Computed values

We ran PBE0-D3(BJ)//ωB97X-D3(BJ) on cleavage of the IrCl–PF3 bond in gas-phase IrCl(PF3) (remark: not checked against measurements) and found that its BDE at 0 K is 2.55 eV.
When a Na-on-Hf substitution (NaHf) in hafnium zirconate (space group P-1, #2) (ordered alloy) is calculated with hybrid DFT (HSE06), the r_min(Na–O), charge state q = +1 is 2.05 Å, the Na off-site displacement, q = +1 is 0.67 Å, the r_min(Na–O), charge state q = 0 is 2.15 Å, the Na off-site displacement, q = 0 is 0.27 Å, the r_min(Na–O), charge state q = -1 is 2.20 Å and the Na off-site displacement, q = -1 is 0.17 Å.
When the reaction SiH4(g) + Cl* → H* + SiH3Cl(g) (exchange with a surface group; the two bonds swap partners) at a surface Ge atom next to Ge on Cl-terminated Si(001)-(2×1) (2.36 nm² slab cell) is calculated with r2SCAN+rVV10 (remark: not checked against measurements), the pre-reaction adsorption energy, negative when bound is -0.13 eV.
When Pca2₁ HfO2 with Y on 6.25% and Nb on 6.25% of the cation sites (zero stress, single Hf28Y2Nb2O64 SQS, lowest-energy unconstrained switching path found, 32 f.u. reversed) is calculated with r2SCAN+rVV10 (remark: not checked against measurements), the polarization switching barrier is 57.0 meV per formula unit.
When decomposition of adsorbed CHCHCCHCH to adsorbed CHCHCCH and adsorbed CH on the Cu(111) surface is calculated with rev-vdW-DF2 (remark: not checked against measurements), the ΔE_r (each adsorbed species calculated separately) is 1.51 eV.
We ran PBE0-D3(BJ) on the gas-phase reaction Ir(acac)3 + HF → IrF(acac)2 + Hacac (acac: acetylacetonato) (remark: not checked against measurements; the saddle lies below the separated products; the barrier from the reactants' complex may be much higher) and found that its enthalpy of activation at 298 K (one step, relative to separated reactants) is 112.9 kJ mol⁻¹ and its ΔS_act at 298 K, 1 bar (one step, reactants at infinite separation) is -126 J/(mol K).
When the aqueous cleavage of the Si-N bond of SiF3-NH2 (a cluster model of silicon nitride) by HF (3 further explicit waters, etchant at 1 mol/L, associative path) is calculated with ωB97M-V/C-PCM//B3LYP-D4 (remark: this method missed its lab check; ωB97M-V's Si-N barriers are far below those from measured etch rates), the ΔG‡(25 °C, largest rise from reactants or any earlier minimum) is 75.9 kJ mol⁻¹ and the log10 of the Eyring rate constant per bond (s⁻¹) at 25 °C and 1 M etchant is -0.5.
We ran binary-encounter-Bethe (BEB) theory on Hartree-Fock orbitals with an ωB97M-V threshold on gaseous GeH2(CF3) (name: dihydrido(trifluoromethyl)germanium) (remark: not checked against measurements) and found that its total EI cross section (70 eV) is 7.62 Å², its total EI cross section (100 eV) is 7.81 Å², its total EI cross section (200 eV) is 6.74 Å², its total EI cross section (500 eV) is 4.27 Å² and its total EI cross section (1000 eV) is 2.68 Å².
When Cr at an interstitial site (Cr_i) in zinc-blende boron monophosphide is calculated with hybrid DFT (HSE06), the r_min(Cr–B), charge state q = +2 is 2.06 Å, the r_min(Cr–B), charge state q = +1 is 1.98 Å and the r_min(Cr–B), charge state q = 0 is 2.00 Å.
We ran B2GP-PLYP-D3(BJ)//ωB97X-D3(BJ) on the gas-phase dissociative ionization e⁻ + AlMe3(NH3) → AlMe3 + NH3⁺ + 2 e⁻ (remark: not checked against measurements) and found that its thermochemical threshold at 0 K is 11.03 eV.
When the gas-phase ligand exchange GaF3 + AlH3 → GaHF2 + AlH2F is calculated with CCSD(T)//ωB97X-D3(BJ) (remark: not checked against measurements), the molar reaction enthalpy Δ_rH at T = 298 K is -136.0 kJ mol⁻¹.
We ran r2SCAN+rVV10 on one Nb atom on free-standing monolayer 1H-MoS2 with a 21.8° tilt boundary of pentagons and heptagons, with Mo-Mo bonds (remark: this method missed its lab check) and found that its binding energy at the global-minimum site with respect to the free atom, positive if bound is 6.51 eV, its energy of the transition state for crossing the sheet, with the free atom as zero is -5.37 eV, its energy at the most stable site relative to bulk Nb is 0.25 eV, its E_f of the penetration transition state (μ_Nb = bulk Nb) is 1.39 eV, its energy at the global minimum site vs. adatom on the pristine sheet is -3.85 eV and its energy difference between the penetration transition state and an adatom on the pristine sheet, positive if the transition state is higher is -2.71 eV.
When solid Al2(C4H7O3)2(Me)4 (C4H7O3 has SMILES COC(=O)C(C)[O-]) (hypothetical P21/c molecular crystal with 2 formula units in the primitive cell, packing taken from the Ga analog) is calculated with rev-vdW-DF2, the ρ_calc is 1.298 g/cm^3, the lattice parameter (unique axis) is 8.125 Å and the lowest Γ-point optical phonon wavenumber is 29 cm⁻¹.
We ran HSE06-D3//r2SCAN+rVV10 on O2 adsorbed on Ge(100)-(2×1), with one H on each dimer atom (coverage 0.78 per nm², reacted: 2 of its O on 1 Ge, inserted into a surface bond, and in the surface 1 Ge-Ge bond opened) (remark: not checked against measurements; other products may be lower) and found that its E_ads for reactive adsorption from the gas phase (negative if exothermic) is -1.12 eV.
When an O atom (bonded to C and Si of the surface) of reacted atomic O (turned into CH3O (with CH3 from the slab, on Si)) on α-cristobalite SiO2(101) surface with 4.9 Si-CH3 groups per nm² (adsorbate coverage of 0.61 per nm²) is calculated with r2SCAN ΔSCF on r2SCAN+rVV10 geometries (remark: not checked against measurements; other products may be lower), the oxygen 1s core-electron binding energy shift (ΔCEBE) from O bonded to 2 H in gaseous H2O is -2.60 eV, the initial-state contribution to the O 1s core-level shift relative to O bonded to 2 H in gas-phase H2O is -0.18 eV and the screening term in ΔE_B(O 1s) relative to O bound to 2 H in H2O(g) is -2.42 eV.
When Bi_As at the (111) extrinsic stacking fault in gallium monoarsenide (space group F-43m, #216) (defect charge of 0) is calculated with r2SCAN (VASP) (remark: not checked against measurements; no larger than its uncertainty), the change in the fault energy per 1% of sites (of the As sites, estimated for a dilute random solution) is -0.1 mJ/m².
We ran PBE0-D3(BJ) on gaseous SiF2Cl2 and found that its permanent dipole moment is 0.69 D, its highest occupied molecular orbital (HOMO) energy is -9.94 eV, its calculated HOMO-LUMO energy gap is 9.39 eV, its zero-point vibrational energy (ZPVE) is 26.0 kJ mol⁻¹, its S° at T = 298 K is 323 J/(mol K) and its calculated harmonic wavenumber of the strongest IR absorption band is 659 cm⁻¹.
When bismuth at the coincidence-lattice interface of copper (111) with the oxygen-terminated (0001) face of α-phase Al2O3 (solute coverage 1 atom per 0.72 nm², 13:4 coincidence cell, 13.9° rotation, Al2O3 strained -4.2% and -4.2%) is calculated with RPBE (remark: not checked against measurements; an idealized interface, with no sites tried inside the Al2O3; the host has moments that may be an artifact), the segregation energy at the most stable site, relative to a substitutional site in bulk Cu (negative = favorable segregation) is -2.10 eV.
When the gas-phase ion-pair formation e⁻ + TiF4(SMe2) → TiF4⁻ + Me2S⁺ + e⁻ is calculated with B2GP-PLYP-D3(BJ)//ωB97X-D3(BJ) (remark: not checked against measurements), the thermochemical threshold at 0 K is 7.48 eV.
When wurtzite-structure AlN with 33.3% of its cation sites occupied by Sc ((0001) thin film, in-plane biaxial strain -1%, one Al32Sc16N48 quasirandom supercell, homogeneous ferroelectric switching along the path through the planar h-BN-like configuration) is calculated with DFT (PBEsol) (remark: not checked against measurements), the polarization switching barrier is 253.0 meV per formula unit and the relative energy of the reversed state (initial state = 0, dopants not redistributed) is 1.2 meV per formula unit.
We ran DFT (r2SCAN) on a Zn atom (bonded to 3 O; 3.89 Å from the defect) at an O vacancy holding one H (charge +1; as H on metal; the missing O was bonded to 4 Zn; nearest metals Zn at 1.7 Å, Zn at 2.1 Å, Zn at 2.8 Å, Zn at 3.2 Å and Zn at 3.6 Å) in amorphous Ga-Zn-O with Ga:Zn = 1:5 (remark: not checked against measurements; a learned potential made the glass; includes a lasting rearrangement of the glass; without the cell's charged background, about 0.2 eV higher per unit of positive charge; with the core hole its sign may differ) and found that its initial-state zinc 1s core-electron binding energy minus its mean value in the film without defects is 0.81 eV and its initial-state chemical shift of the Zn 1s XPS binding energy from the same atom's defect-free value is 0.25 eV.
When an O atom (bonded to 4 Zn; 2.75 Å from the defect) at an O vacancy holding one H (charge -1; as H on metal; the missing O was bonded to 1 In, 1 Ga and 2 Zn; nearest metals Zn at 1.6 Å, In at 2.0 Å, In at 2.2 Å, Zn at 2.3 Å and Ga at 3.0 Å) in a-InGaZnO (In:Ga:Zn = 4:2:3) is calculated with HSE06 on r2SCAN geometries (remark: such values missed their lab check; a learned potential made the glass; it may ionize in a larger cell; metals trap two of the electrons, and in HSE06 such forms are almost never as stable as charge +1), the C_Q (e²qQ/h) of ¹⁷O is 0.52 MHz.
When an N atom (bonded to O, and to Si and Ni of the surface) of intact adsorbed NO on bare (010) surface of NiSi (space group Pnma, b < a and b < c) (adsorbate coverage of 0.89 per nm²) is calculated with PBEsol ΔSCF on r2SCAN+rVV10 geometries (remark: not checked against measurements; the thin slab distorts; the surface is metastable, as it has a lower form; at best metastable, as a reacted form is lower), the N 1s CLS relative to N coordinated to 3 H in an isolated NH3 molecule, with the pre-adsorption surface work function added is -2.60 eV.
When the isolated neutral Cl–Te diatomic system (in the lowest electronic state located) is calculated with scalar-relativistic r2SCAN, the excitation energy from the lowest to the next electron configuration found at 0.3 Å is 0.25 eV, the excitation energy from the lowest to the next electron configuration found at 0.35 Å is 0.66 eV, the excitation energy from the lowest to the next electron configuration found at 0.4 Å is 0.20 eV, the excitation energy from the lowest to the next electron configuration found at 0.45 Å is 0.79 eV, the excitation energy from the lowest to the next electron configuration found at 0.5 Å is 0.44 eV and the excitation energy from the lowest to the next electron configuration found at 0.7 Å is 0.64 eV.
We ran ωB97X-D3(BJ) on gaseous Al(NH2)3 (name: triamidoaluminium) and found that its Al–N interatomic distance (central atom to ligand) is 1.775 Å and its angle subtended at Al by two N atoms is 120 °.
When HfCl4 on OH/H-terminated Si(100)-(2×1), one of each per dimer, with the OH groups all on one side of the dimer row (associative (non-dissociative) adsorption at 0.85 nm⁻²) is calculated with r2SCAN+rVV10, the shortest Hf-O bond length between adsorbate and surface is 2.37 Å and the largest Hf-Cl bond length change upon adsorption is 0.108 Å.
We ran RPBE//rev-vdW-DF2 on CH3CH2CH2CH3_ads on ruthenium (10-11) (remark: the same calculation in rev-vdW-DF2 missed its lab check) and found that its E_ad (negative = bound) is 0.29 eV and its formation energy with CH4(g) and H2(g) as reference states is 2.68 eV.
We ran rev-vdW-DF2 on one O atom filling a single Zr vacancy 4.3 Å beneath the Si-terminated (021) facet of ZrSi2 (axes c < a < b, O relaxes off the site) (remark: this method missed its lab check on pure metals) and found that its formation energy of substitutional O on the Zr site relative to H2O(g) − H2(g) and Zr(s) is 3.97 eV and its segregation energy relative to the equivalent site 4.6 Å below the surface (negative if this site is favored) is -0.15 eV.
We ran DFT (r2SCAN) on an In atom (bonded to 6 O and 1 H; to 6 O without the defect; 2.09 Å from the defect) at an O vacancy holding one H (charge -1; as H on metal; the missing O was bonded to 1 In and 3 Zn; nearest metals In at 1.4 Å, Zn at 1.8 Å, Zn at 2.1 Å, Zn at 2.7 Å and Zn at 3.3 Å) in amorphous In-Zn-O with In:Zn = 1:3 (remark: such values missed their lab check, which had only other elements; a learned potential made the glass; it may ionize in a larger cell; metals trap two of the electrons, and in HSE06 such forms are almost never as stable as charge +1) and found that its QCC C_Q for In-115 is 112 MHz and its electric-field-gradient (EFG) asymmetry η is 0.85.
We ran hybrid DFT (HSE06) on a Hf-on-Mg substitution (HfMg) in magnesium monoxide (space group Fm-3m, #225) and found that its 300 K emission peak width (FWHM) for capture of a VBM hole by the +1 charge state is 0.79 eV.
We ran rev-vdW-DF2 on SiCl2F_ads → SiClF_ads + Cl_ads on silicon-terminated CoSi2(111) (remark: not checked against measurements) and found that its ΔE_r (each adsorbed species calculated separately) is 0.17 eV.
We ran rev-vdW-DF2 on an ordered monolayer of the amine C8H19N (R-NH2 → RNH2*, R = octyl) on bare Cu2O(111) (4.84 molecules per nm², 3 per cell) (remark: a non-stoichiometric surface may be more stable; not every molecule is bonded to the surface; includes a rearrangement of the surface) and found that its gauche defect count of the molecular tails is 0 per cell, its average number of bonds to the surface is 0.67 per molecule and its average N–Cu bond length (molecule–surface) is 1.92 Å.